DFT results

NbSi4C5 (P3m1), neutral vacancy on the Si sublattice (site 4 of 4), 70-atom host supercell | HSE06 | electronic density of states near the Fermi level (within about 0.4 eV): 0.234 states/eV per atom
Ti6VMoC4 (R3m), neutral C vacancy (next to 6 Ti), 24-atom cell | LDA | electronic density of states near the Fermi level (within about 0.4 eV): 0.881 states/eV per atom
CdO (Fm-3m) | SCAN | electronic density of states near the Fermi level (within about 0.4 eV): 0.194 states/eV per atom
Mg4Ag3Ga (P4/mmm), Ag-site Zn (site 2 of 2), 1 out of 12 | HSE06 (remark: doubtful) | electronic density of states near the Fermi level (within about 0.4 eV): 0.295 states/eV per atom